DFT results

Crystal & Space group & Functional & ΔH$_{f}$ [eV per atom] \\
\hline
monoclinic Rb$_{2}$PaU$_{2}$Se$_{6}$ & C2/m & r²SCAN+rVV10 & -1.6 \\
orthorhombic YAgZn$_{10}$ & Pmmm & r²SCAN & -0.1 \\